DFT results

B4 Ce1 Cr1 (space group Pbam, #55) by r2SCAN => ρ 6.35 g/cm^3, energy above the convex hull of competing phases -15 meV/atom, cohesive energy of the solid 5.96 eV per atom, density of states at the Fermi energy 0.62 per eV per atom
Co3(AsO4)2 (space group P21/c) by r2SCAN+U => ρ 4.85 g/cm^3, energy above the convex hull of competing phases 6 meV/atom
Al1 Hf1 Mn1 (space group Amm2, #38) by r2SCAN => ρ 8.71 g/cm^3, energy above the convex hull of competing phases 2 meV/atom, cohesive energy of the solid 4.81 eV per atom, density of states at the Fermi energy 0.61 per eV per atom
NaAlTe2 (space group I4/mcm) by r2SCAN+rVV10 => ρ 4.42 g/cm^3, energy above the convex hull of competing phases -5 meV/atom, cohesive energy of the solid 3.28 eV per atom
BaYFe2O5 (space group Pmma) by r2SCAN+U => ρ 5.91 g/cm^3, energy above the convex hull of competing phases 19 meV/atom
Cl4 Li2 Sr1 (space group I-4, #82) by r2SCAN => ρ 2.49 g/cm^3, energy above the convex hull of competing phases 65 meV/atom, cohesive energy of the solid 3.79 eV per atom
Ag2ZnSiTe4 (space group I-42m) by r2SCAN => ρ 5.68 g/cm^3, energy above the convex hull of competing phases 26 meV/atom, cohesive energy of the solid 2.82 eV per atom
Al12 Fe1 (space group Im-3, #204) by r2SCAN => ρ 3.08 g/cm^3, energy above the convex hull of competing phases 24 meV/atom, cohesive energy of the solid 3.72 eV per atom, density of states at the Fermi energy 0.21 per eV per atom
Ca3Al3N5 (space group P-1) by r2SCAN => ρ 3.10 g/cm^3, energy above the convex hull of competing phases -6 meV/atom, cohesive energy of the solid 5.12 eV per atom
Al1 Na1 O4 Ti1 (space group Pmc2₁, #26) by r2SCAN => ρ 3.96 g/cm^3, energy above the convex hull of competing phases 23 meV/atom, cohesive energy of the solid 5.99 eV per atom
Co3 O8 Rb8 (space group I-4, #82) by r2SCAN => ρ 4.11 g/cm^3, energy above the convex hull of competing phases 182 meV/atom, cohesive energy of the solid 3.48 eV per atom
AgCdF3 (space group R3c) by r2SCAN => ρ 6.14 g/cm^3, energy above the convex hull of competing phases 45 meV/atom, cohesive energy of the solid 3.23 eV per atom
Co1 Pu3 (space group Cmcm, #63), spin-unpolarized by r2SCAN => ρ 19.75 g/cm^3, cohesive energy of the solid 2.81 eV per atom, density of states at the Fermi energy 1.876 per eV per atom; vs expt.: Co1 Pu3 (orthorhombic, Cmcm): density = 14.76 g/cm³ (X-ray density)
Al4 C4 Si1 (space group P6₃mc, #186) by r2SCAN => ρ 3.03 g/cm^3, energy above the convex hull of competing phases 51 meV/atom, cohesive energy of the solid 5.69 eV per atom; vs expt.: density = 3.03 g/cm³ (hexagonal)
ilmenite-type ZnMnO₃ by r2SCAN+U => ρ 5.72 g/cm^3, energy above the convex hull of competing phases 8 meV/atom
C5 Ta2 Ti3 (space group C2/m, #12) by r2SCAN => ρ 8.90 g/cm^3, cohesive energy of the solid 7.73 eV per atom, density of states at the Fermi energy 0.257 per eV per atom
H6 Ir1 Li1 Mn1 (space group Cm, #8) by r2SCAN => ρ 5.99 g/cm^3, cohesive energy of the solid 3.23 eV per atom
Cd5TeS4 (space group I-4m2) by r2SCAN+rVV10 => ρ 5.08 g/cm^3, energy above the convex hull of competing phases 23 meV/atom, cohesive energy of the solid 2.85 eV per atom
Rh2 Te3 (space group R-3c, #167) by r2SCAN => ρ 8.44 g/cm^3, energy above the convex hull of competing phases 9 meV/atom, cohesive energy of the solid 3.96 eV per atom, density of states at the Fermi energy 0.30 per eV per atom
Ba3MoO6 (space group P21/c) by r2SCAN => ρ 5.94 g/cm^3, energy above the convex hull of competing phases 22 meV/atom, cohesive energy of the solid 5.65 eV per atom
Co4 Fe1 Mn3 (space group P4/mmm, #123) by r2SCAN => ρ 8.25 g/cm^3, energy above the convex hull of competing phases 48 meV/atom, cohesive energy of the solid 4.31 eV per atom, density of states at the Fermi energy 0.64 per eV per atom
As2 Ga2 K3 (space group Immm, #71) by r2SCAN => ρ 3.26 g/cm^3, energy above the convex hull of competing phases -12 meV/atom, cohesive energy of the solid 2.55 eV per atom, density of states at the Fermi energy 0.27 per eV per atom
beta-V₃S by r2SCAN => ρ 6.17 g/cm^3, energy above the convex hull of competing phases 32 meV/atom, cohesive energy of the solid 4.87 eV per atom, density of states at the Fermi energy 0.63 per eV per atom
La1 Mn4 Si4 Y1 (space group P4/mmm, #123) by r2SCAN => ρ 5.26 g/cm^3, energy above the convex hull of competing phases 4 meV/atom, cohesive energy of the solid 4.59 eV per atom, density of states at the Fermi energy 0.53 per eV per atom